DFT results

compound & space group & system & functional & result \\
\hline
(11$\bar{2}$0)-oriented rhabdophane-type lanthanum(III) phosphate surface & - & terminated by a half-occupied layer of O over a half-occupied layer of O, a half-occupied layer of La$_2$P$_2$, a half-occupied layer of O, 2 O, a half-occupied layer of O and LaP, from the bulk band edges & r2SCAN meta-GGA & ionisation energy 7.57 eV \\
(31$\bar{1}$)-oriented Ni$_2$VSn surface & C2/m & terminated by Ni$_2$VSn over Ni$_2$VSn & r2SCAN meta-GGA & surface formation energy 1.38 J/m2 \\
cubic HfO2 & Fm-3m & (111) surface, ending in O over Hf & r2SCAN meta-GGA & surface formation energy 1.10 J/m2 \\
chalcopyrite cadmium germanium diphosphide & I$\bar{4}$2d & Al$_\text{Ge}$ & HSE06 hybrid DFT & (0/-1) CTL above the VBM 0.02 eV; (0/-1) CTL below the CBM 1.65 eV \\